First-principles data

Q: What does r2SCAN give for Sc2PtAg intermetallic in #123?
A: The permittivity at 633 nm (ε1) is -4.4 and the permittivity at 633 nm (ε2) is 6.5.

Q: What does r2SCAN give for Mn2WAl in P4/mmm?
A: The permittivity at 633 nm (ε1) is -5.5 and the permittivity at 633 nm (ε2) is 26.

Q: What does r2SCAN give for Ta8Co intermetallic in #139?
A: The permittivity at 633 nm (ε1) is -5.3 and the permittivity at 633 nm (ε2) is 24.

Q: What does r2SCAN give for IrZnIn2 in P63/mmc?
A: The permittivity at 633 nm (ε1) is 11 and the permittivity at 633 nm (ε2) is 15.